Simulation summary

ωB97M-V//ωB97X-D3(BJ) predicts that the gas-phase dissociation In(OMe)3⁻ → In(OMe)2 + OCH3⁻ (remark: not checked against measurements) has a dissociation energy D_0 of 2.87 eV.